Calculated properties

Calculations on ScZrGa2Ge2(010) (space group #38) (9.7 Å film) with r2SCAN yield a density of states within about 0.2 eV of the Fermi energy of 0.418 states/eV per atom.